orthorhombic NbVW (space group Cmme, No. 67) was studied in r2SCAN meta-GGA, where its unscreened plasma frequency equals 6.48 eV, its root mean square (RMS) electron velocity on the Fermi surface equals 5.30 ×10⁵ m/s, its ρλ equals 6.80 ×10⁻¹⁶ Ω m², its min. plasma freq. equals 5.39 eV, its largest intraband plasma frequency equals 7.58 eV and its product of resistivity and electron mean free path along the most favourable axis equals 4.99 ×10⁻¹⁶ Ω m².

monoclinic K2Ga2Se3 (space group C2/m, No. 12) was studied in r2SCAN+rVV10, where its theoretical minimum direct energy gap equals 1.69 eV.

Within HSE06 hybrid DFT, tetragonal CuHgMnSnSe4 (space group I-4, No. 82) is found to have a theoretical E_gap of 0.4 eV.

Within r2SCAN+U, Cs2MnO4 (space group Pnma) is found to have a formation energy relative to the convex hull of 0.0 meV atom⁻¹ and a mass density of 4.32 g/cc.